ZnCdW2O8 (P2), +0.8% uniaxial strain along [100]
functional: r²SCAN
atomic volume: 12 Å³/atom

HfSSe (No. 11)
functional: HSE06@PBE
calculated direct gap E_g,dir: 1.700 eV

2H-carborundum
functional: GGA-PBEsol
a: 3.081 Å
lattice parameter c: 5.057 Å
mass density: 3.202 g/cc
mean distance to the closest neighbouring atom: 1.887 Å
minimum first-shell coordination distance d_min of Si: 1.887 Å
first-shell Si bond distance (max.): 1.900 Å
experimental value: a = 3.082, c = 5.039 Å (α, hexagonal), density 3.2 g/cm³ (2H wurtzite, single crystal, X-ray density, X-ray diffraction)

Ba2ZrSnO6 (No. 225), constrained to the Ba2TiSnO6 lattice
functional: GGA-PBE
mean distance to the closest neighbouring atom: 2.221 Å
average distance from the Zr site to its 6 nearest neighbors: 2.062 Å

Ru9Pt (No. 187), -1% (10-10) biaxial strain
functional: PET-MAD-S 1.6 (machine-learned potential)
atomic volume: 14 Å³/atom

Pb2ZrTiO6 (lead zirconate titanate 50/50) (No. 38)
functional: MACE-MPA-0 (machine-learned potential)
remark: doubtful: it relaxed to a cell whose proportions differ from the given one's by over 8%
atomic volume: 15 Å³/atom

HfZrCl4F4 (No. 3)
functional: GLLB-SC
calculated electronic band gap: 6.7 eV

KCu2NbSe4 (Ama2)
functional: GGA-PBE
remark: doubtful
conduction-band effective mass: 1.47 m_0